Computed values

r2SCAN meta-GGA predicts that TaVFe2 [P4/mmm] has a magnetic moment of 0.53 μB per atom. r²SCAN+U gives Ag5CrCl8 [Cmmm] a magnetic moment of 0.00 μB per atom. r2SCAN meta-GGA predicts that K3NaPu2O9 [P-3m1] has a magnetic moment of 0.00 μB per atom. r²SCAN+U predicts that Tl3Cu2MgF9 [Pmm2] has a magnetic moment of 0.00 μB per atom. r²SCAN+rVV10 gives BaSrSb [P4/nmm] a magnetic moment of 0.00 μB per atom. r2SCAN meta-GGA gives AgCu2MnSe4 [I-42m] a magnetic moment of 0.26 μB per atom. r²SCAN+U predicts that BaSrCrSnO6 [F-43m] has a magnetic moment of 0.20 μB per atom. r2SCAN meta-GGA predicts that TiCoC [P-62m] has a magnetic moment of 0.00 μB per atom.